Calculated properties

compound; symmetry; theory; remark; result
In₂Ti₅N₃; R3̄m, No. 166; r²SCAN; -; "elongation of the equilibrium shape 1.25; flatness of the equilibrium shape 1; share of the equilibrium shape on its main form of face 31 %; mean surface energy of the equilibrium shape 1.674 J/m²; formation energy of a 5 nm particle -1.170 eV per atom; sphericity of the equilibrium shape 0.93"
hexagonal Ni₂Si; -; r²SCAN; -; "elongation of the equilibrium shape 1.03; flatness of the equilibrium shape 1; share of the equilibrium shape on its main form of face 36 %; mean surface energy of the equilibrium shape 1.936 J/m²; formation energy of a 5 nm particle -0.318 eV per atom; sphericity of the equilibrium shape 0.96"
Zr₂Ga; I4/mcm, No. 140; r²SCAN; -; "elongation of the equilibrium shape 1; flatness of the equilibrium shape 1.06; mean surface energy of the equilibrium shape 1.82 J/m²; formation energy of a 5 nm particle -0.243 eV per atom; sphericity of the equilibrium shape 0.97"
DyCr4Al8; I4/mmm; r2SCAN+rVV10; -; "elongation of the equilibrium shape 1; flatness of the equilibrium shape 1; share of the equilibrium shape on its main form of face 28 %; mean surface energy of the equilibrium shape 1.82 J/m²; formation energy of a 5 nm particle -0.073 eV per atom; sphericity of the equilibrium shape 0.96"
RuNbO₄; I4₁md, No. 109; r²SCAN; -; "elongation of the equilibrium shape 1.31; flatness of the equilibrium shape 1; share of the equilibrium shape on its main form of face 54 %; mean surface energy of the equilibrium shape 1.261 J/m²; formation energy of a 5 nm particle -1.996 eV per atom; sphericity of the equilibrium shape 0.89"
HfPtAl; P6̄2m, No. 189; r²SCAN; -; "elongation of the equilibrium shape 1; flatness of the equilibrium shape 1.02; share of the equilibrium shape on its main form of face 48.4 %; mean surface energy of the equilibrium shape 1.93 J/m²; formation energy of a 5 nm particle -0.849 eV per atom; sphericity of the equilibrium shape 0.96"
CuZn₂AlS₄; I4̄2m, No. 121; r2SCAN+rVV10; -; "elongation of the equilibrium shape 1.08; flatness of the equilibrium shape 1; share of the equilibrium shape on its main form of face 44 %; mean surface energy of the equilibrium shape 0.787 J/m²; formation energy of a 5 nm particle -0.858 eV per atom; sphericity of the equilibrium shape 0.93"
Sr₃Ga₂O₆; R3̄c, No. 167; r²SCAN; with most of the surface rearranged; "elongation of the equilibrium shape 1; flatness of the equilibrium shape 1.21; share of the equilibrium shape on its main form of face 63 %; mean surface energy of the equilibrium shape 1.00 J/m²; formation energy of a 5 nm particle -2.505 eV per atom; sphericity of the equilibrium shape 0.94"
ZrAuAl; P6₃mc, No. 186; r²SCAN; -; "elongation of the equilibrium shape 1; flatness of the equilibrium shape 1.204; mean surface energy of the equilibrium shape 1.82 J/m²; formation energy of a 5 nm particle -0.434 eV per atom; sphericity of the equilibrium shape 0.96"
SrBi₃Fe₃TiO₁₂; R3, No. 146; r2SCAN+U; -; "elongation of the equilibrium shape 1; flatness of the equilibrium shape 1.05"
rhombohedral Al4C3; R-3m; r2SCAN+rVV10; -; "elongation of the equilibrium shape 1; flatness of the equilibrium shape 1.19; share of the equilibrium shape on its main form of face 59 %; mean surface energy of the equilibrium shape 1.676 J/m²; formation energy of a 5 nm particle -0.055 eV per atom; sphericity of the equilibrium shape 0.85"
MgGa2SiN4; I-42m; r²SCAN; -; "elongation of the equilibrium shape 1; flatness of the equilibrium shape 1.009; share of the equilibrium shape on its main form of face 62 %; mean surface energy of the equilibrium shape 2.18 J/m²; formation energy of a 5 nm particle -0.785 eV per atom; sphericity of the equilibrium shape 0.91"
YNi2Al3; P6/mmm; r²SCAN; -; "elongation of the equilibrium shape 1.04; flatness of the equilibrium shape 1; share of the equilibrium shape on its main form of face 30 %; mean surface energy of the equilibrium shape 1.745 J/m²; formation energy of a 5 nm particle -0.475 eV per atom; sphericity of the equilibrium shape 0.97"
La11V4O26; P-1; r²SCAN; -; "elongation of the equilibrium shape 1.2; flatness of the equilibrium shape 1.18; share of the equilibrium shape on its main form of face 33 %; mean surface energy of the equilibrium shape 0.619 J/m²; formation energy of a 5 nm particle -3.375 eV per atom; sphericity of the equilibrium shape 0.85"
ZnNi9O10; P-1; r2SCAN+U; -; "elongation of the equilibrium shape 1.001; flatness of the equilibrium shape 1; share of the equilibrium shape on its main form of face 33 %; mean surface energy of the equilibrium shape 1.10 J/m²; formation energy of a 5 nm particle -1.174 eV per atom; sphericity of the equilibrium shape 0.81"
Cu₃SiTe₄; I4̄2m, No. 121; r2SCAN+rVV10; with most of the surface rearranged; "elongation of the equilibrium shape 1; flatness of the equilibrium shape 1.1; mean surface energy of the equilibrium shape 0.557 J/m²; formation energy of a 5 nm particle -0.004 eV per atom; sphericity of the equilibrium shape 0.95"
Zr₃Te₂; I4/mmm, No. 139; r2SCAN+D4; -; "elongation of the equilibrium shape 1; flatness of the equilibrium shape 5.97; share of the equilibrium shape on its main form of face 74 %; mean surface energy of the equilibrium shape 0.38 J/m²; formation energy of a 5 nm particle -0.722 eV per atom; sphericity of the equilibrium shape 0.58"
KCaFe4P4; P4/mmm; r²SCAN; -; "elongation of the equilibrium shape 1; flatness of the equilibrium shape 2.68; share of the equilibrium shape on its main form of face 41 %; mean surface energy of the equilibrium shape 0.709 J/m²; formation energy of a 5 nm particle -0.498 eV per atom; sphericity of the equilibrium shape 0.80"
ScNi₂; Fd3̄m, No. 227; r²SCAN; -; "elongation of the equilibrium shape 1; flatness of the equilibrium shape 1; mean surface energy of the equilibrium shape 2.077 J/m²; formation energy of a 5 nm particle -0.277 eV per atom; sphericity of the equilibrium shape 0.99"
Ti2NbGe2; P4/mbm; r²SCAN; -; "elongation of the equilibrium shape 1; flatness of the equilibrium shape 1.047; share of the equilibrium shape on its main form of face 60 %; mean surface energy of the equilibrium shape 1.94 J/m²; formation energy of a 5 nm particle -0.428 eV per atom; sphericity of the equilibrium shape 0.95"
LiAcN; P4/nmm, No. 129; r²SCAN; -; "elongation of the equilibrium shape 1.02; flatness of the equilibrium shape 1; share of the equilibrium shape on its main form of face 28 %; mean surface energy of the equilibrium shape 0.53 J/m²; formation energy of a 5 nm particle -0.791 eV per atom; sphericity of the equilibrium shape 0.90"
Co₃Si; P6₃/mmc, No. 194; r²SCAN; -; "elongation of the equilibrium shape 1.04; flatness of the equilibrium shape 1; share of the equilibrium shape on its main form of face 43 %; mean surface energy of the equilibrium shape 1.85 J/m²; formation energy of a 5 nm particle 0.015 eV per atom; sphericity of the equilibrium shape 0.92"
Sr₂BeO₃; Cmce, No. 64; r²SCAN; -; "elongation of the equilibrium shape 1.02; flatness of the equilibrium shape 1.266; share of the equilibrium shape on its main form of face 38 %; mean surface energy of the equilibrium shape 0.84 J/m²; formation energy of a 5 nm particle -2.878 eV per atom; sphericity of the equilibrium shape 0.90"
Mn₃Pt₅; Cmmm, No. 65; r²SCAN; -; "elongation of the equilibrium shape 1.01; flatness of the equilibrium shape 1; mean surface energy of the equilibrium shape 1.89 J/m²; formation energy of a 5 nm particle -0.416 eV per atom; sphericity of the equilibrium shape 0.93"